First-principles data

r2SCAN+rVV10 gives Ca:HfO₂ in the antipolar Pbca phase, 6.25 cation% Ca, with compensating V_O on 3.12% of O sites (clamped to the polar phase's (001) plane at 0% biaxial strain, in its own lowest orientation, one quasi-random Hf30Ca2O62 cell) a Q_Bader(Ca), mean of 1.59 e, a Q_Bader(Hf), mean of 2.72 e and a Q_Bader(O), mean of -1.37 e.